Simulation summary

europium-doped HfO<sub>2</sub> in the polar Pca2_1 phase, Eu on 12.5% of cation sites with compensating V_O on 3.12% of O sites, σ = 0, Hf<sub>28</sub>Eu<sub>4</sub>O<sub>62</sub> SQS (one configuration), lowest path found for P reversal of 32 f.u., no constraint on the path by r²SCAN (remark: not checked against measurements) -> switching barrier E<sub>b</sub> 45.5 meV per formula unit
MgZn<sub>7</sub>Se<sub>8</sub> (space group F-43m, No. 216), Gd substituting for Zn (GdZn), at the 4b lattice site of an ordered alloy, with 4 selenium neighbours averaging 2.47 Å from the site, atoms exchanged with the pure elemental phases by HSE (remark: the guest's 4f shell is frozen; not checked against measurements) -> formation energy (E<sub>F</sub> = E<sub>g</sub>/2) -1.80 eV, favoured charge state with the Fermi energy at the middle of the band gap 1 e, E<sub>f</sub>(q = +1, E<sub>F</sub> = E<sub>VBM</sub>) -3.05 eV
zinc-blende GaP (space group F-43m), Zn on Ga's site next to Zn on Ga's site, charge -1, spin 1/2, about C2v symmetry, nucleus: P with 2 Ga at 2.32 Å and 2 Zn at 2.39 Å, with the most spin by DD-PBE0 on HSE06 geometries (remark: probably depends on the cell's size) -> integrated spin magnetization in the atom's Voronoi volume 0.186 electrons
amorphous In-Zn oxide (In:Zn = 2:1), Zn atom (bonded to 4 O; 3.04 Å from the defect) at an O vacancy (charge +2; the missing O was bonded to 3 In; nearest metals In at 2.3 Å, In at 2.7 Å, In at 2.8 Å, Zn at 2.9 Å and Zn at 3.0 Å) by r²SCAN (remark: such values missed their lab check; a learned potential made the glass; includes a lasting rearrangement of the glass) -> ⁶⁷Zn quadrupolar coupling constant C_Q 23.8 MHz, asymmetry parameter of the nuclear quadrupole interaction 0.58
adsorbed Al adatom on a free-standing single puckered layer of GeS by rev-vdW-DF2 -> preferred charge state when the Fermi level lies at the middle of the band gap 1 e
gallium zinc oxide (amorphous, 5 Ga per 1 Zn), O atom (bonded to 1 Ga and 2 Zn; 3.58 Å from the defect) at an O vacancy (charge 0; the missing O was bonded to 3 Ga and 1 Zn; nearest metals Ga at 1.4 Å, Ga at 1.8 Å, Zn at 2.6 Å, Ga at 2.8 Å and Ga at 3.5 Å) by r²SCAN (remark: such values missed their lab check; a learned potential made the glass; includes a lasting rearrangement of the glass) -> ¹⁷O NMR quadrupolar coupling parameter C_Q 5.04 MHz, asymmetry parameter of the nuclear quadrupole interaction 0.60
H/Si(001)-(2×1) (fully covered apart from the reacting sites), band of the antisymmetric deformation of SiH3 bonded to C (2 modes per cell) at the reacting site after the step Si2H6(g) → SiH3* + SiH3* (at the two atoms of one dimer (bare Si and bare C)), cell area 2.4 nm² by rev-vdW-DF2 (remark: the product may have lower forms) -> harmonic freq. (intensity-weighted avg.) 909 1/cm
decomposition of surface-bound SiHF to surface-bound SiH and F on Si-terminated ZrSi<sub>2</sub>(021) (c < a < b) by harmonic transition-state theory on r2SCAN+rVV10//rev-vdW-DF2 (remark: the same calculation in rev-vdW-DF2 missed its lab check on barriers; the barrier may be too low, as DFT didn't follow the whole path) -> base-10 logarithm of the forward reaction rate constant in s⁻¹ at 200 °C 5.6, base-10 logarithm of the forward reaction rate constant in s⁻¹ at 300 °C 6.8, base-10 logarithm of the forward reaction rate constant in s⁻¹ at 400 °C 7.6, log10 of the reverse rate coefficient in s⁻¹ per surface site at 300 °C, for unit coverages of the reacting species 2.9
AlN, Os substituting for Al (OsAl), charge -2, spin 3/2, about C3v symmetry, nucleus: Al with 4 N at 1.83 to 1.91 Å, 3.36 Å from the atom with the most spin, mean of 3 alike by HSE (remark: the isotropic part lacks core polarization) -> ²⁷Al isotropic hyperfine coupling constant 5.15 MHz, b(²⁷Al) = (A<sub>∥</sub> − A<sub>iso</sub>)/2 0.47 MHz
the reaction Ti(CH3)* + H* → Ti* + CH4* on Si/Ti-terminated Ti5Si3(0001) by r2SCAN+rVV10//rev-vdW-DF2 (remark: the same calculation in rev-vdW-DF2 missed its lab check; run without spin, with rev-vdW-DF2's change with spin added; the program warned about an electronic state; the saddle is only one stage's, and another may be higher; DFT didn't follow the whole path) -> ΔE‡ from the separately adsorbed reactants 1.76 eV
amorphous In-Ga-Zn oxide (In:Ga:Zn = 1:3:2), O atom (neighbours Ga at 1.80 Å (which has 4 O), Zn at 1.94 Å (4 O), Zn at 1.98 Å (4 O)), defect-free, quenched sample 8, 1 eV broadening, energy scale calibrated to ZnO's measured peak by r2SCAN with half a core hole (remark: not checked against measurements; a learned potential made the glass) -> oxygen K-edge photoabsorption cross section at peak 1 of 2 1.25 Mb, cross section at the 2nd of 2 maxima in the O K-edge NEXAFS 0.47 Mb
hydroxylated α-cristobalite SiO<sub>2</sub>(101) (single silanols, 4.9 OH/nm²), band of the bend of OH bonded to Si (the higher in wavenumber of 2 such; one mode per cell) at the reacting site after the step Al-O-H* + Hf(NMe2)4 → Al-O-Hf(NMe2)3* + HNMe2 (earlier: AlMe3 monomer binds at O-H and loses Me as CH4, then H2O replaces the grafted group's Me with OH, releasing CH4 (twice)), cell area 1.6 nm² by r2SCAN+rVV10 (remark: not checked against measurements; the product may have lower forms) -> infrared intensity I<sub>⊥</sub> (per cell, field perpendicular to the surface plane) 8.1 km/mol
Ta5N6 (space group P63/mcm), interstitial O, most stable site, O next to 3 Ta and 4 N, O taken from H2O with release of H2 by r²SCAN (remark: not checked against measurements; the real crystal is probably full of vacancies, unlike this ideal one) -> heat of solution without zero-point correction 3.16 eV, E<sub>sol</sub> (with ZPE) 2.97 eV
gas-phase dissociative ionization e⁻ + SeH(NEt2) → SeH + NEt2⁺ (rearranged) + 2 e⁻ by PBE0-D3(BJ)//ωB97X-D3(BJ) (remark: not checked against measurements) -> thermochemical reaction threshold ΔE(0 K) 7.10 eV
substitutional Zn on an Hf site near the amorphous HfO<sub>2</sub>/amorphous In<sub>3</sub>GaZn<sub>2</sub>O<sub>8</sub> interface, 5.4 Å inside a-HfO<sub>2</sub> from interface #1, 6 oxygen neighbours, Fermi level at the amorphous In<sub>3</sub>GaZn<sub>2</sub>O<sub>8</sub> VBM, relative to bulk hcp Zn and hcp Hf by r²SCAN (remark: one site in one model; not checked against measurements) -> ΔH<sub>f</sub> (q = 0) 9.09 eV, ΔH<sub>f</sub> (q = -1) 9.63 eV, ΔH<sub>f</sub> (q = -2) 9.83 eV
sixfold-coordinated site on the α-AlF<sub>3</sub> (01-12) surface, reaction Al* + 3 F* + 2 NH3(g) → Al vacancy + AlF3(NH3)2(g) at a top Al atom (originally bonded to 6 F), 1.92 nm² surface cell by rev-vdW-DF2//r2SCAN+rVV10 (remark: not checked against measurements) -> total reaction energy per atom removed 2.26 eV
adsorbate-free Cu (111) facet, N atom (in C2H6N; bonded to 2 C, and to 2 Cu of the surface) of the adsorbed product of the step Ta(NMe2)5 → Ta(NMe2)4* + NMe2*, surface concentration Γ = 1.14 nm⁻² by r2SCAN ΔSCF on r2SCAN+rVV10 geometries (remark: not checked against measurements; the product may have lower forms) -> initial-state part of the N 1s shift (relative to N bonded to 2 C and Ta in gaseous Ta(NMe2)5, a mean over 5 such atoms, after adding the adsorbate-free surface's work function) 2.08 eV
bixbyite Y<sub>2</sub>O<sub>3</sub>, H–Hf defect pair (H<sub>i</sub>–Hf<sub>Y</sub>), charge -1, C1 symmetry, local vibrational mode: the highest of 3 by r²SCAN -> wave number within the harmonic approximation 1174 1/cm, ω<sub>harm</sub> (defect H → D) 841 1/cm
rhombohedral LaAlO<sub>3</sub>, F in an interstitial position (F<sub>i</sub>), at the chemical-potential limit giving the lowest formation energy, Δμ(F) = -3.3 eV (elemental reference) by r2SCAN with HSE06 band edges (remark: a lower state may be missing; not checked against measurements) -> E<sub>f</sub>(q = +1, E<sub>F</sub> = E<sub>VBM</sub>) 1.88 eV, E<sub>f</sub>(q = 0, E<sub>F</sub> = E<sub>VBM</sub>) 4.79 eV, E<sub>f</sub>(q = -1, E<sub>F</sub> = E<sub>VBM</sub>) 6.80 eV, formation energy (E<sub>F</sub> = E<sub>g</sub>/2) 4.14 eV
Si-O bond cleavage in the borosilicate glass cluster model Si(OH)<sub>3</sub>-OB(OH)<sub>2</sub> by HF together with HCl in aqueous solution, associative route in 1 M pre-associated etchant with 3 extra explicit solvent waters by ωB97M-V/SMD//B3LYP-D4 (remark: this method missed its lab check) -> ΔG(separated reactants → product complex) at 25 °C -5.0 kJ/mol
adsorbed H<sub>2</sub>O on Mo(321) with preadsorbed I at 6.3 atoms/nm², surface cell area 1.11 nm² by RPBE//rev-vdW-DF2 (remark: the same calculation in rev-vdW-DF2 missed its lab check on clean surfaces) -> adsorption energy (negative values indicate binding) -0.15 eV, ΔE<sub>ads</sub> relative to the clean surface (positive = weaker adsorption) 0.32 eV
GaF<sub>3</sub>(01-12) (6-fold coordinated site), reaction Ga* + 3 F* + HNMe2(g) → Ga vacancy + GaF2(NMe2)(g) + HF(g) at a top Ga atom (originally bonded to 6 F), 2.01 nm² surface cell by HSE06-D3(BJ)//r2SCAN+rVV10 (remark: r2SCAN+rVV10 missed its lab check on which materials etch) -> total reaction energy per atom removed 4.30 eV
SiH<sub>2</sub>Cl<sub>2</sub> adsorbed on the mixed cobalt/silicon-terminated (100) face of CoSi already covered with 3.4 CH<sub>2</sub>CHCH<sub>2</sub> species per square nanometer, surface cell area 1.17 nm² by rev-vdW-DF2 (remark: this method missed its lab check on clean surfaces; the layer rearranges into a higher form than its reference, and a lower one may exist; an adsorbed state may be short-lived; it may split as it lands) -> adsorption energy (negative values indicate binding) -1.07 eV, ΔE<sub>ads</sub> relative to the clean surface (positive = weaker adsorption) 0.59 eV
reaction Ru(PhEt)(chd)* → Ru(PhEt)* + chd* on Ru(10-15) precovered with 1.2 PhEt per nm², 1.69 nm² cell, PhEt: ethylbenzene, chd: 1,3-cyclohexadiene by RPBE//rev-vdW-DF2 (remark: close to its periodic image, so may depend on the cell's size) -> TS energy vs. gas-phase reactant -1.21 eV, TS energy shift, covered minus clean surface, gas-referenced 0.56 eV
HfO<sub>2</sub>:(Ga,V) in the polar Pca2₁ phase, on 9.38% and 9.38% of cation sites respectively, zero external stress, one Hf<sub>26</sub>Ga<sub>3</sub>V<sub>3</sub>O<sub>64</sub> SQS supercell, one domain, index 1 for the long axis and 3 for the polar axis, pointing along P relative to fluorite by r2SCAN+rVV10 (remark: functionals disagree widely) -> frozen-ion piezoelectric constant e33 0.51 C/m², internal-strain term of e33 -2.02 C/m²
hydroxyl-covered hexagonal La<sub>2</sub>O<sub>3</sub>(0001) bearing 10.0 OH groups per square nanometer, Ta atom (in C8H20N2OTa; bonded to 2 N and O, and to 2 O of the surface) of the adsorbed product of the step O-Ta(NtBu)(NEt2)2* + H2O → O-Ta(NtBu)(NEt2)(OH)* + HNEt2 (earlier: Ta(NtBu)(NEt2)3 binds at O-H and loses NEt2 as HNEt2), surface concentration Γ = 0.83 nm⁻² by r2SCAN ΔSCF on r2SCAN+rVV10 geometries (remark: not checked against measurements; one of several forms of this termination; the surface is metastable, as it has a lower form; the product may have lower forms; a little less sure, as it converged slowly; less sure for a transition metal in a compound) -> core-level Ta 4f7/2 binding-energy shift (relative to Ta bonded to 4 N in gaseous Ta(NtBu)(NEt2)3) -0.75 eV, final-state (screening) part of the Ta 4f7/2 shift (relative to Ta bonded to 4 N in gaseous Ta(NtBu)(NEt2)3) -0.64 eV
indium gallium oxide (amorphous, 3 In per 1 Ga), O atom (bonded to 2 In and 1 Ga; 3.91 Å from the defect) at interstitial H (charge +1; as a hydroxyl; nearest metals In at 2.4 Å, In at 2.6 Å, In at 2.6 Å, In at 2.8 Å and In at 2.9 Å) by r²SCAN (remark: such values missed their lab check; a learned potential made the glass) -> ¹⁷O NMR quadrupolar coupling parameter C_Q 5.56 MHz, asymmetry parameter of the nuclear quadrupole interaction 0.48
adsorbate-free W (110) facet, O atom (bonded to C) of intact adsorbed tricarbonyl(1,3-cyclohexadiene)ruthenium, surface concentration Γ = 0.88 nm⁻² by r2SCAN ΔSCF on r2SCAN+rVV10 geometries (remark: not checked against measurements; partly dissociated, with a bond stretched by over 18%) -> initial-state part of the O 1s shift (relative to O bonded to C in gaseous Ru(chd)(CO)3, after adding the adsorbate-free surface's work function) 0.39 eV
a-In–Ga–Zn–O with cation ratio In:Ga:Zn = 3:1:1, O atom (neighbours In at 2.09 Å (which has 6 O), In at 2.21 Å (5 O), In at 2.22 Å (6 O), Zn at 2.37 Å (5 O); 2.62 Å from the defect) at an O vacancy with one H 2.2 Å away (charge -1; as H on metal; the missing O was bonded to 2 In and 1 Zn; the metals nearest to the vacant site are In at 1.6 Å, Zn at 1.7 Å, In at 2.4 Å, Ga at 3.3 Å and In at 3.5 Å) by r²SCAN (remark: such values missed their lab check; a learned potential made the glass; it may ionize in a larger cell; metals trap two of the electrons, and in HSE06 such forms are almost never as stable as charge +1; the sign means little, as η is near 1) -> ¹⁷O NMR quadrupolar coupling parameter C_Q -3.31 MHz, asymmetry parameter of the nuclear quadrupole interaction 0.94
surface reaction of adsorbed ZrF<sub>2</sub> with adsorbed H, giving adsorbed ZrF and HF, on the Al-terminated (110) face of D0₂₃-type ZrAl<sub>3</sub> by rev-vdW-DF2 (remark: this method missed its lab check; the saddle is only one stage's, and another may be higher; DFT didn't follow the whole path) -> ΔE‡ from the separately adsorbed reactants 2.31 eV
the reaction cyclo[C(CH3)(NCH3)N(CH3)SiH]* → SiHN(C(CH3)(NCH3))(CH3)* on Ni/Si-terminated NiSi(010) (axes b < a < c) by rev-vdW-DF2 (remark: not checked against measurements) -> energy of reaction with all species adsorbed separately -0.63 eV
the gas-phase dissociative ionization e⁻ + Hf(NMe2)3(SMe) → Hf(NMe2)3⁺ + SMe + 2 e⁻ by PBE0-D3(BJ)//ωB97X-D3(BJ) (remark: not checked against measurements) -> thermochemical reaction threshold ΔE(0 K) 9.26 eV